(11$\bar{2}$0)-oriented trigonal CsGaBiH surface (P3m1), 11.3 Å film
functional: HISS
theoretical E$_{g}$ (direct): 1.841 eV

trigonal In$_{7}$GaSe$_{8}$ (P3m1)
functional: r²SCAN+D3(BJ)
unit-cell parameter a: 3.988 angstrom
lattice parameter c: 33.58 angstrom

orthorhombic V$_{2}$WFe$_{4}$Ga (Pmmm)
functional: vdW-DF-cx
remark: doubtful
net spin moment: 0.3 μ_B/atom

tetragonal HfNi$_{2}$Cu (I4/mmm), Sc replacing Hf, 1 in 8
functional: r²SCAN+rVV10
substitution energy E$_{sub}$: 0.2 eV

monoclinic Sc$_{4}$SiAsS$_{2}$ (P2/m)
functional: DFT (LDA)
near-Fermi-level density of states (DOS, window half-width ≈ 0.4 eV): 0.297 states/eV per atom

orthorhombic USSe (Pnma)
functional: MACE-MPA-0 (machine-learned potential)
average volume per atom: 21 Å³ per atom

orthorhombic Ba$_{4}$SbAsH$_{2}$ (Imma)
functional: DFT (r2SCAN)
theoretical band gap: 1.0 eV

tetragonal AlSb (P4$_{2}$/mnm)
functional: PBEsol+D3(BJ)
remark: doubtful: it includes the strain energy of another functional's geometry
formation energy: 0.1 eV per atom
observed: AlSb (sphalerite, F-43m): formation enthalpy = -12.44 kcal/mol (298 K, extrapolated from 800 K with constant ΔCp, solid-electrolyte emf)

(10$\bar{1}$0)-oriented trigonal CrFe$_{3}$Sb$_{4}$ surface (P$\bar{3}$m1), 6.8 Å film
functional: hybrid DFT (HSE06)
theoretical band gap: 0.0 eV

YBiO3 (R-3), (0001) surface, 14.8 Å film
functional: DFT-PBEsol
conduction band minimum below the vacuum level: 3.9 eV

orthorhombic CaMo$_{2}$O$_{4}$ (Cmcm)
functional: PBEsol+DMFT
highest long-lived on-site d-electron moment in the paramagnetic (PM) phase: 0.486 Bohr magnetons
largest instantaneous d-shell magnetic moment: 1.691 Bohr magnetons

Pd$_{3}$AuSn, thin (001)-oriented layer, about 9 Å thick (on the ordered crystal's own axes), with Ag for the outermost Sn
functional: hybrid DFT (HSE06)
near-Fermi-level density of states (DOS, window half-width ≈ 0.2 eV): 0.298 states/eV per atom

orthorhombic Al$_{5}$PSb$_{4}$ (Imm2), neutral Al monovacancy (next to 2 P and 2 Sb), 70-atom cell, from the pure elements
functional: DFT-PBEsol
defect formation energy: 2.7 eV

Sr4Te3Se5 (P1)
functional: MACE-MPA-0 (machine-learned potential)
Voigt–Reuss–Hill shear modulus: 10.56 GPa
Hill-averaged Young's modulus: 28.27 GPa
highest phonon frequency at q = 0 for the cell used in the calculation: 176.8 cm^-1
polycrystalline Poisson's ratio ν (Hill average): 0.339
polycrystalline longitudinal sound velocity: 3.015 km/s
v$_{t}$ (polycrystal): 1.487 km/s

tetragonal Hf$_{2}$TiRh$_{3}$ (P4/mmm)
functional: PET-MAD-S 1.6 (machine-learned potential)
average volume per atom: 16 Å³ per atom

Sr2CaPbSe4 (P2/m), Bi substituting for Pb, 1 in 4
functional: hybrid DFT (HSE06)
remark: doubtful: it includes the strain energy of another functional's geometry
substitution energy E$_{sub}$: 2.1 eV